At the vdW-DF level, Ni2InSb (Pmm2) (at 4 GPa) shows an electronic density of states near the Fermi level (within about 0.2 eV) of 0.446 states/eV per atom and a mean Fermi speed of 4.829 10⁵ m/s.
At the HSE06@PBE level, a sheet of Bi2S3 shows an electron affinity (EA) of 5.1 eV.